[PBEsol+DMFT] MnRh (space group Pm-3m): largest screened d-shell local moment in the paramagnetic phase = 3.726 μ_B, largest instantaneous d-shell magnetic moment = 3.867 μ_B
[PBEsol+DMFT] AgCoF4 (space group Cmmm), (010) surface plane, 3.6 Å slab (remark: not the ground state): largest screened d-shell local moment in the paramagnetic phase = 3.838 μ_B, largest instantaneous d-shell magnetic moment = 3.857 μ_B
[PBEsol+DMFT] HfNb11 (space group Cmmm): largest screened d-shell local moment in the paramagnetic phase = 0.162 μ_B, largest instantaneous d-shell magnetic moment = 1.752 μ_B, ratio of the quasiparticle effective mass to the band mass = 1.114
[PBEsol+DMFT] NbSiSb (space group P4/nmm), (100) surface, 3.6 Å film: largest screened d-shell local moment in the paramagnetic phase = 0.467 μ_B, largest instantaneous d-shell magnetic moment = 1.843 μ_B, ratio of the quasiparticle effective mass to the band mass = 1.297
[PBEsol+DMFT] MnCo2Sn (space group Fm-3m), W-for-Mn substitution (W_Mn), substituted fraction x = 1/8: largest screened d-shell local moment in the paramagnetic phase = 3.589 μ_B, largest instantaneous d-shell magnetic moment = 3.732 μ_B
[PBEsol+DMFT] SrNiF4, slab model of the (010) surface, slab thickness of about 7 Å, indexed in the ordered cell, F atoms nearest the surface replaced with Br: largest screened d-shell local moment in the paramagnetic phase = 1.913 μ_B, largest instantaneous d-shell magnetic moment = 1.936 μ_B
[PBEsol+DMFT] CdFe2O4 (space group I41/amd), neutral O self-interstitial (O_i), 28 atoms per supercell: largest screened d-shell local moment in the paramagnetic phase = 4.738 μ_B, largest instantaneous d-shell magnetic moment = 4.762 μ_B
[PBEsol+DMFT] Ta2WVS8 (space group P3m1), neutral vacancy on the S sublattice (v_S) (site 5 of 8), 36 atoms per supercell: largest screened d-shell local moment in the paramagnetic phase = 0.792 μ_B, largest instantaneous d-shell magnetic moment = 1.939 μ_B
[PBEsol+DMFT] VCr2Fe6 (space group Immm): largest screened d-shell local moment in the paramagnetic phase = 1.809 μ_B, largest instantaneous d-shell magnetic moment = 2.353 μ_B
[PBEsol+DMFT] ZrNbCoSi2 (space group I-4m2), Fe-for-Co substitution (Fe_Co), substituted fraction x = 1/5: largest screened d-shell local moment in the paramagnetic phase = 1.688 μ_B, largest instantaneous d-shell magnetic moment = 2.275 μ_B
[PBEsol+DMFT] GdCo9Si2 (space group I41/amd): largest screened d-shell local moment in the paramagnetic phase = 0.461 μ_B, largest instantaneous d-shell magnetic moment = 1.479 μ_B
[PBEsol+DMFT] CrRh2Sn (space group P4/mmm), Co-for-Cr substitution (Co_Cr), substituted fraction x = 1/8: largest screened d-shell local moment in the paramagnetic phase = 3.896 μ_B, largest instantaneous d-shell magnetic moment = 4.058 μ_B
[PBEsol+DMFT] Fe2Pt3Cu (space group P4/mmm): largest screened d-shell local moment in the paramagnetic phase = 2.580 μ_B, largest instantaneous d-shell magnetic moment = 2.813 μ_B
[PBEsol+DMFT] SrV2O5 (space group P21/m): largest screened d-shell local moment in the paramagnetic phase = 0.992 μ_B, largest instantaneous d-shell magnetic moment = 1.580 μ_B
[PBEsol+DMFT] ScZrRu2 (space group Fm-3m), neutral vacancy on the Zr sublattice (V_Zr), 32 atoms per supercell: largest screened d-shell local moment in the paramagnetic phase = 0.104 μ_B, largest instantaneous d-shell magnetic moment = 1.452 μ_B
[PBEsol+DMFT] CoPt2 (space group I4/mmm), Pd-for-Pt substitution (Pd_Pt), substituted fraction x = 1/18: largest screened d-shell local moment in the paramagnetic phase = 1.557 μ_B, largest instantaneous d-shell magnetic moment = 1.914 μ_B
[PBEsol+DMFT] MnPd7 (space group Fm-3m), neutral Mn vacancy, 32-atom cell (remark: not the ground state): largest screened d-shell local moment in the paramagnetic phase = 4.196 μ_B, largest instantaneous d-shell magnetic moment = 4.263 μ_B
[PBEsol+DMFT] MgV2O4 (space group I41/amd), Ni substituting for V, 1 in 8: largest screened d-shell local moment in the paramagnetic phase = 1.876 μ_B, largest instantaneous d-shell magnetic moment = 2.072 μ_B
[PBEsol+DMFT] Ti4CrPd3 (space group P4/mmm), (110) surface plane, 4.1 Å slab: largest screened d-shell local moment in the paramagnetic phase = 0.702 μ_B, largest instantaneous d-shell magnetic moment = 2.103 μ_B, ratio of the quasiparticle effective mass to the band mass = 1.569
[PBEsol+DMFT] VSnS4 (space group Imma): largest screened d-shell local moment in the paramagnetic phase = 0.908 μ_B, largest instantaneous d-shell magnetic moment = 1.913 μ_B
[PBEsol+DMFT] Y3MnAl3Ge2 (space group P-62m), (10-10) surface plane, 6.0 Å slab (remark: not the ground state): largest screened d-shell local moment in the paramagnetic phase = 2.876 μ_B, largest instantaneous d-shell magnetic moment = 3.165 μ_B
[PBEsol+DMFT] TmNiSb (space group F-43m): largest screened d-shell local moment in the paramagnetic phase = 0.021 μ_B, largest instantaneous d-shell magnetic moment = 0.950 μ_B
[PBEsol+DMFT] Sc3CoIn2 (space group P4/mmm), (110) surface, 4.5 Å film: largest screened d-shell local moment in the paramagnetic phase = 0.265 μ_B, largest instantaneous d-shell magnetic moment = 1.471 μ_B, ratio of the quasiparticle effective mass to the band mass = 1.129
[PBEsol+DMFT] Hf2Cr3Al (space group R-3m): largest screened d-shell local moment in the paramagnetic phase = 0.315 μ_B, largest instantaneous d-shell magnetic moment = 2.023 μ_B